First-principles data

Compound, Symmetry, Functional, Result
Hf₅TaRu₆, Immm, r2SCAN, calculated bandgap energy 0.00 eV
Ti6Ni7Zn16, Fm-3m, r2SCAN, E_f -0.24 eV atom⁻¹
CoNi₂GeH, P4/mmm, r2SCAN, net spin moment 0.00 μB per atom
YSnTe, P4/nmm, r2SCAN+rVV10, "ε″ (interband, 0.5 eV) 22; ε″ (interband, 0.75 eV) 15; ε″ (interband, 1 eV) 8.3; ε″ (interband, 1.25 eV) 10; ε″ (interband, 1.5 eV) 12; ε″ (interband, 2 eV) 5.2"